DFT results

r²SCAN run on Ca2YMg9 (R-3m) finished: ε″ (interband, 0.5 eV) = 72, ε″ (interband, 0.75 eV) = 71, ε″ (interband, 1 eV) = 45, ε″ (interband, 1.25 eV) = 24, ε″ (interband, 1.5 eV) = 13, ε″ (interband, 2 eV) = 14
r²SCAN run on ZnIr5Hf4 (#123) finished: ε″ (interband, 0.5 eV) = 47, ε″ (interband, 0.75 eV) = 21, ε″ (interband, 1 eV) = 22, ε″ (interband, 1.25 eV) = 19, ε″ (interband, 1.5 eV) = 16, ε″ (interband, 2 eV) = 14
r²SCAN run on CdNi (#227) finished: ε″ (interband, 0.5 eV) = 84, ε″ (interband, 0.75 eV) = 39, ε″ (interband, 1 eV) = 30, ε″ (interband, 1.25 eV) = 27, ε″ (interband, 1.5 eV) = 25, ε″ (interband, 2 eV) = 16
r²SCAN run on RhNiMgSc (#99) finished: ε″ (interband, 3 eV) = 8.7, ε″ (interband, 5 eV) = 9.0
r²SCAN run on Ag2Rh2Ca5 (#64) finished: ε″ (interband, 0.5 eV) = 66, ε″ (interband, 0.75 eV) = 53, ε″ (interband, 1 eV) = 32, ε″ (interband, 1.25 eV) = 21, ε″ (interband, 1.5 eV) = 16, ε″ (interband, 2 eV) = 14
r²SCAN run on CoFeGe4 (#140) finished: ε″ (interband, 0.5 eV) = 59, ε″ (interband, 0.75 eV) = 44, ε″ (interband, 1 eV) = 34, ε″ (interband, 1.25 eV) = 42, ε″ (interband, 1.5 eV) = 41, ε″ (interband, 2 eV) = 34
r²SCAN run on Al2Ag5 (#71) finished: ε″ (interband, 0.5 eV) = 58, ε″ (interband, 0.75 eV) = 59, ε″ (interband, 1 eV) = 45, ε″ (interband, 1.25 eV) = 31, ε″ (interband, 1.5 eV) = 25, ε″ (interband, 2 eV) = 17
r²SCAN run on Zn5Pd2Sr5 (#12) finished: ε″ (interband, 0.5 eV) = 73, ε″ (interband, 0.75 eV) = 59, ε″ (interband, 1 eV) = 35, ε″ (interband, 1.25 eV) = 21, ε″ (interband, 1.5 eV) = 15, ε″ (interband, 2 eV) = 9.5